Computed values

formula	symmetry	system	functional	remark	result	experiment
orthorhombic Ru7Co	Pmmm	-	LDA	-	DOS near EF (about ±0.2 eV) 1.231 states/eV per atom; largest atomic spin magnetic moment 0.000 μ_B	-
Ta2Nb3As5	C2/m	at 9 GPa	WC	-	DOS near EF (about ±0.2 eV) 0.573 states/eV per atom	-
Pd	-	-	MS2	-	DOS near EF (about ±0.2 eV) 1.931 states/eV per atom; Fermi-surface average of vF 3.088 10⁵ m/s	-
cubic Mn3SnN	Pm-3m	on the lattice of Mn3GaN	PBEsol	-	DOS near EF (about ±0.2 eV) 0.815 states/eV per atom; spin polarization near the Fermi level -46.17 %; largest atomic spin magnetic moment 0.644 μ_B	unstrained Mn3SnN (T1 tetragonal (c/a > 1)): ordered moment 3.5 μB (for Mn, Mn(III) site, approximate, preliminary data, neutron diffraction)
monoclinic ordered Ni2Ge0.5Si0.5	C2/m	-	PBEsol	-	DOS near EF (about ±0.2 eV) 0.392 states/eV per atom	-
monoclinic CoPtNi2Si4	Pm	+2.4% biaxial strain in the (001) plane	r2SCAN	-	DOS near EF (about ±0.2 eV) 0.277 states/eV per atom; energy relative to the unstrained structure 14.54 meV per atom; average in-plane stress (σxx + σyy)/2 (tensile > 0) 7.376 GPa	-
tetragonal Sr2MnFeO6	P4/mmm	+0.75% shear strain between [110] and [001]	r2SCAN+rVV10	-	DOS near EF (about ±0.2 eV) 0.090 states/eV per atom; spin polarization near the Fermi level 64.42 %; largest atomic spin magnetic moment 3.278 μ_B	-
trigonal WReSSe3	P3m1	-	r2SCAN	-	DOS near EF (about ±0.2 eV) 0.399 states/eV per atom; spin polarization near the Fermi level 69.58 %; largest atomic spin magnetic moment 0.832 μ_B	-
Sr2TiNbO6	P4/mmm	-	PBE	-	DOS near EF (about ±0.2 eV) 0.194 states/eV per atom	-
tetragonal ordered Si0.5Ge0.5	I-4m2	-	LDA	-	DOS near EF (about ±0.2 eV) 0.358 states/eV per atom; Fermi-surface average of vF 13.40 10⁵ m/s	-
ReIrCu2N6	R-3	-	optB88-vdW	-	DOS near EF (about ±0.2 eV) 0.610 states/eV per atom	-
WV3As4	P-3m1	-	PBEsol	-	DOS near EF (about ±0.2 eV) 0.537 states/eV per atom	-
ZrRuSi	P-62m	-	PBE	-	DOS near EF (about ±0.2 eV) 0.460 states/eV per atom	-
TaNbC2	R-3m	-2.25% uniaxial strain along [1-100], other dimensions held	PBEsol	-	DOS near EF (about ±0.2 eV) 0.327 states/eV per atom; Fermi-surface average of vF 7.665 10⁵ m/s; energy relative to the unstrained structure 11.34 meV per atom; uniaxial tensile stress (negative in compression) -14.87 GPa	-
orthorhombic PtNiSi2	Pmc2_1	-	SCAN	-	DOS near EF (about ±0.2 eV) 0.240 states/eV per atom	-
cubic ReO3	Pm-3m	-1% uniaxial strain along [001]	LDA	doubtful	DOS near EF (about ±0.2 eV) 0.203 states/eV per atom	-
trigonal RuCoNiGe6	P3m1	-	r2SCAN	-	DOS near EF (about ±0.2 eV) 0.404 states/eV per atom	-
Ti4CrFe2Co	R3m	-	PBEsol	-	DOS near EF (about ±0.2 eV) 0.638 states/eV per atom	-
AlB2-type TiB2	-	-	PBEsol	-	DOS near EF (about ±0.2 eV) 0.124 states/eV per atom	-
orthorhombic Na3SbAs2Cl2	Fmm2	at 6 GPa	WC	doubtful	DOS near EF (about ±0.2 eV) 0.326 states/eV per atom	-
tetragonal Ca2Pb3Si3	P-4m2	-	PBEsol	-	DOS near EF (about ±0.2 eV) 0.370 states/eV per atom	-
Bi2RuFeO6	R3	+3% biaxial strain in the (0001) plane	vdW-DF-cx	-	DOS near EF (about ±0.2 eV) 0.591 states/eV per atom; spin polarization near the Fermi level 27.12 %; largest atomic spin magnetic moment 3.575 μ_B	-
tetragonal ordered Ba0.5Sr0.5Si2	I-4m2	-1.5% biaxial strain in the (001) plane	PBE	-	DOS near EF (about ±0.2 eV) 0.282 states/eV per atom	-
orthorhombic Ti4CN3	Cmmm	+1.6% biaxial strain in the (010) plane, other dimensions held	PBE	-	DOS near EF (about ±0.2 eV) 0.374 states/eV per atom	-